Formula; Space group; Case; Theory; Remark; Defect formation energy E^f for a mid-gap Fermi level [eV]; Most stable charge state with the Fermi level at midgap [e]
FeSi-type ruthenium monosilicide; P2_13, #198; point defect Sn(Si), Δμ_i = 0 for all elements, relative to the elemental phases; r2SCAN with HSE06 band edges; "an unsure finite-size correction; not checked against measurements"; 2.14; 0.00